{"compound": "Cs3 F1 O4 Te1", "space_group": "No. 215", "system": "neutral vacant tellurium site, 36-atom host supercell", "method": "r2SCAN meta-GGA", "net spin moment of the cell [μB]": 6, "largest spin moment on one atom [μB]": 1.433}
{"compound": "ordered In₀.₂₅Ga₀.₃₇₅Al₀.₃₇₅N", "space_group": "No. 160", "system": "carbon-on-nitrogen substitution (site 1 of 8), with 3.12% carbon", "method": "CAM-B3LYP", "remark": "doubtful", "net spin moment of the cell [μB]": 1}
{"compound": "Hf1 Mo1 O4", "space_group": "No. 65", "system": "neutral vacant oxygen site (next to 1 Hf and 2 Mo), 24-atom host supercell", "method": "r²SCAN+D3(BJ)-ATM", "net spin moment of the cell [μB]": 8.004, "largest spin moment on one atom [μB]": 1.252}
{"compound": "ordered PbS₀.₇₅Se₀.₂₅", "space_group": "No. 166", "system": "neutral vacant sulfur site (site 2 of 2), 32-atom host supercell", "method": "r2SCAN meta-GGA", "net spin moment of the cell [μB]": 0.000, "largest spin moment on one atom [μB]": 0.000}
{"compound": "thiodithiazyl dichloride (N₂S₃Cl₂)", "system": "arsenic-on-sulfur substitution (site 3 of 3) in a sheet, on 1 of 15 sublattice sites", "method": "DFT-LDA", "net spin moment of the cell [μB]": 1, "largest spin moment on one atom [μB]": 0.185}
{"compound": "B1 Fe6 Ta2", "space_group": "No. 225", "system": "neutral tantalum on the iron site, 36-atom host supercell", "method": "GAM", "remark": "doubtful", "net spin moment of the cell [μB]": 21.31}
{"compound": "BN", "space_group": "F-43m", "system": "Cu substituting for B, 1 in 27", "method": "mTASK", "net spin moment of the cell [μB]": 2, "largest spin moment on one atom [μB]": 0.724}
{"compound": "Al2 B3 In1 N6", "space_group": "No. 8", "system": "neutral boron interstitial, 36-atom host supercell", "method": "DFT-LDA", "remark": "doubtful", "net spin moment of the cell [μB]": 0.408, "largest spin moment on one atom [μB]": 0.194}
{"compound": "Br2 I2 Nb1", "space_group": "No. 71", "system": "tellurium-on-iodine substitution (site 1 of 2), on 1 of 16 sublattice sites", "method": "DFT-LDA", "net spin moment of the cell [μB]": 1, "largest spin moment on one atom [μB]": 0.300}
{"compound": "tetragonal strontium hafnate", "space_group": "No. 140", "system": "rhodium-on-hafnium substitution, on 1 of 6 sublattice sites", "method": "r2SCAN meta-GGA", "net spin moment of the cell [μB]": 1.002, "largest spin moment on one atom [μB]": 0.615}
{"compound": "F5 Ga1 Sn1", "space_group": "No. 15", "system": "gold-on-tin substitution, on 1 of 4 sublattice sites", "method": "DFT (PBEsol)", "net spin moment of the cell [μB]": 1, "largest spin moment on one atom [μB]": 0.470}
{"compound": "ordered Sc₀.₁₂₅In₀.₃₇₅Al₀.₅N", "space_group": "No. 156", "system": "cadmium-on-aluminum substitution (site 2 of 4), with 25% cadmium", "method": "WC", "remark": "doubtful: the moment doesn't fit the electron count, so bands are partly filled on this k-mesh", "net spin moment of the cell [μB]": 0.750, "largest spin moment on one atom [μB]": 0.792}
{"compound": "Cd1 Ge2 O5", "space_group": "No. 2", "system": "gold-on-cadmium substitution, on 1 of 4 sublattice sites", "method": "DFT (PBEsol)", "net spin moment of the cell [μB]": 1, "largest spin moment on one atom [μB]": 0.483}
{"compound": "Br6 Cs2 Hg1 Sn1", "space_group": "No. 225", "system": "neutral vacant tin site, 40-atom host supercell", "method": "Hartree-Fock", "remark": "doubtful", "net spin moment of the cell [μB]": 2}
{"compound": "As2 Fe4 Y1", "space_group": "No. 136", "system": "germanium-on-arsenic substitution, on 1 of 8 sublattice sites", "method": "r²SCAN+rVV10", "remark": "doubtful", "net spin moment of the cell [μB]": 42.6}
{"compound": "BaOsF6", "space_group": "R-3m", "system": "K substituting for Ba, 1 in 4", "method": "Hartree-Fock", "net spin moment of the cell [μB]": 9, "largest spin moment on one atom [μB]": 1.740}
{"compound": "O4 Ti1 V1", "space_group": "No. 29", "system": "antimony-on-vanadium substitution, on 1 of 8 sublattice sites", "method": "optPBE-vdW", "net spin moment of the cell [μB]": 8, "largest spin moment on one atom [μB]": 1.546}
{"compound": "Cd4 S5 Te1 Zn2", "space_group": "No. 8", "system": "neutral vacant cadmium site (site 2 of 4), 24-atom host supercell", "method": "r²SCAN+D3(BJ)-ATM", "remark": "doubtful: the moment doesn't fit the electron count, so bands are partly filled on this k-mesh", "net spin moment of the cell [μB]": 1.049, "largest spin moment on one atom [μB]": 0.192}
{"compound": "rutile tin dioxide", "space_group": "No. 136", "system": "molybdenum-on-tin substitution, on 1 of 8 sublattice sites", "method": "r2SCAN meta-GGA", "net spin moment of the cell [μB]": 1.97, "largest spin moment on one atom [μB]": 1.651}
{"compound": "Al2 P4 Sr3", "space_group": "No. 15", "system": "germanium-on-phosphorus substitution (site 1 of 2), on 1 of 16 sublattice sites", "method": "r2SCAN meta-GGA", "net spin moment of the cell [μB]": 1, "largest spin moment on one atom [μB]": 0.264}
{"compound": "ordered In₀.₇₅Ga₀.₂₅Te₀.₂₅Se₀.₇₅", "space_group": "No. 160", "system": "tin-on-gallium substitution, on 1 of 4 sublattice sites", "method": "r²SCAN+rVV10", "remark": "doubtful: the moment doesn't fit the electron count, so bands are partly filled on this k-mesh", "net spin moment of the cell [μB]": 0.703, "largest spin moment on one atom [μB]": 0.129}
{"compound": "F5 La1 Zn1", "space_group": "No. 15", "system": "neutral vacant fluorine site (site 1 of 3), 28-atom host supercell", "method": "r²SCAN+rVV10", "net spin moment of the cell [μB]": 1, "largest spin moment on one atom [μB]": 0.053}
{"compound": "Hf1 Mg1 O7 Ti2", "space_group": "No. 5", "system": "neutral vacant titanium site, 33-atom host supercell", "method": "TASK", "net spin moment of the cell [μB]": 4, "largest spin moment on one atom [μB]": 0.913}
{"compound": "Ge1 Li2 Mg1 S4", "space_group": "No. 82", "system": "antimony-on-germanium substitution, on 1 of 5 sublattice sites", "method": "r2SCAN meta-GGA", "net spin moment of the cell [μB]": 1, "largest spin moment on one atom [μB]": 0.153}